DFT results

## LaPtSi3 [I4mm]
r2SCAN+rVV10 results
volume: 18.2 Å³/atom

## GaAlSiO4 [P63]
r2SCAN+rVV10 results
volume: 14.2 Å³/atom